First-principles data

[LDA] rocksalt silicon carbide (No. 225) (remark: doubtful: it includes the strain energy of another functional's geometry): relative energy vs. the P3m1 polymorph = 696.0 meV/atom